Calculated properties

| Formula | System | Method | Remark | Result |
|---|---|---|---|---|
| amorphous Ga-Zn oxide (Ga:Zn = 2:1) | O atom (neighbours Ga at 1.99 Å (which has 5 O), Zn at 1.99 Å (4 O), Ga at 2.02 Å (5 O), Zn at 2.13 Å (4 O)), defect-free, quenched sample 4, 1 eV broadening, energy scale calibrated to ZnO's measured peak | r²SCAN with a full core hole | such values missed their lab check; a learned potential made the glass | leading-edge position of the O K-edge XAS at σ<sub>abs</sub> = 0.25 Mb 532.47 eV; centre of gravity of the oxygen K-edge X-ray absorption spectrum over 528–548 eV 538.65 eV; X-ray absorption peak energy E<sub>p</sub> (O K edge, 1st of 2 peaks) 534.3 eV; photon energy of O K-edge absorption peak 2 of 2 543.7 eV |
| amorphous In-Ga-Zn-O (In:Ga:Zn = 1:1:4) | O atom (neighbours Ga at 1.96 Å (which has 4 O), Zn at 1.97 Å (4 O), Zn at 2.14 Å (4 O), Zn at 2.14 Å (4 O); 1.78 Å from the defect) at an O vacancy (charge +2; the missing O was bonded to 1 Ga and 3 Zn; nearest metals Ga at 1.8 Å, Zn at 2.0 Å, Zn at 2.3 Å, Zn at 2.5 Å and Ga at 2.9 Å), broadening width 1 eV, energies corrected to reproduce the experimental peak in ZnO | r²SCAN with half a core hole | such values missed their lab check; a learned potential made the glass | leading-edge position of the O K-edge XAS at σ<sub>abs</sub> = 0.25 Mb 531.81 eV; centre of gravity of the oxygen K-edge X-ray absorption spectrum over 528–548 eV 538.55 eV; X-ray absorption peak energy E<sub>p</sub> (O K edge, 1st of 3 peaks) 534.7 eV; photon energy of O K-edge absorption peak 2 of 3 537.2 eV; photon energy at the 3rd of 3 O K-edge absorption maxima 539.6 eV |